Computed values

With r2SCAN meta-GGA, we obtain for W3Ge2Si4 (Fmm2) (-0.8% biaxial strain in the (010) plane) a total energy per atom referenced to zero strain of 3.258 meV/atom and a mean in-plane stress σ∥ (positive = tensile) of -4.700 GPa.

Calculations on ordered Zr0.25Ti0.75O2 (P-4m2) (+1.2% biaxial strain in the (001) plane) with rigid-ion Morse (force field) yield a total energy per atom referenced to zero strain of 3.702 meV/atom and a mean in-plane stress σ∥ (positive = tensile) of 4.005 GPa.

Calculations on Nb3Ga (Pm-3n) (on the lattice of V3Ga) with DFT (PBEsol) yield a mean density of states in a window of roughly ±0.2 eV centred on EF of 0.952 states/eV per atom.

With PW91, we obtain for Cd3Hg2Zn2Te7 (R3m) (+1.5% biaxial strain in the (0001) plane) a calculated bandgap of 0.27 eV.

Calculations on MgSiNi3 (Pm-3m) with vdW-DF2 yield a cell volume per atom of 16.2 A^3/atom.

Calculations on BaAg2TiSe4 (I222) (+2% biaxial strain in the (001) plane) with r2SCAN meta-GGA yield a calculated direct gap Eg,dir of 0.317 eV.

Calculations on Pb4As (I4/mmm) (+1.5% shear strain between [100] and [001]) with SevenNet-0 (machine-learned potential) yield a total energy per atom referenced to zero strain of 0.160 meV/atom and a shearing stress of 0.116 GPa.

With DFT (PBEsol), we obtain for Mo6InSe8 Chevrel phase (-1% biaxial strain in the (0001) plane) a cell volume per atom of 20.1 A^3/atom.

With DFT (PBE), we obtain for B2Te5 (I4/m) a harmonic average of the effective mass of holes over crystal directions of 0.342 mₑ.

With DFT (PBE), we obtain for ordered Sn0.25Si0.75 (P-4m2) (+1% biaxial strain in the (110) plane) (remark: doubtful: the gap is so narrow that the bands may be inverted) a harmonic average of the effective mass of holes over crystal directions of 0.142 mₑ.

With PBE+D3(BJ), we obtain for HfSTe (P-6m2) a theoretical density of 7.632 g/cm³, an avg. NN distance rNN of 2.724 Å, a cell parameter a of 3.612 Å, a c-axis lattice parameter of 13.02 Å and an average distance from the Hf site to its 6 nearest neighbors of 2.724 Å.

Calculations on ordered Ca0.5Ba0.5HfO3 (Amm2) with DFT (PBE) yield a calculated direct gap Eg,dir of 3.997 eV.

Calculations on V2TiC3 (P-3m1) (on the lattice of Ta2TiC3) with WC yield a mean density of states in a window of roughly ±0.2 eV centred on EF of 0.509 states/eV per atom.

Calculations on Sr2TiCrO6 (P4/mmm) with TPSS yield a mean density of states in a window of roughly ±0.2 eV centred on EF of 0.325 states/eV per atom, a spin polarization P close to the Fermi level of 100 % and a maximum atom-resolved spin moment of 1.846 μ_B.

Calculations on TiTaGe2Si2 (F222) (+4.5% shear strain between [010] and [001]) with r2SCAN meta-GGA yield an avg. NN distance rNN of 2.559 Å, a d_min(Ge–first shell) of 2.538 Å and a distance from germanium to the furthest atom in its first coordination sphere of 2.877 Å.

With r2SCAN meta-GGA, we obtain for La2SSe2 (P-6m2) (remark: without LO-TO splitting) a maximum zone-center phonon frequency (no LO-TO splitting) of 313 1/cm.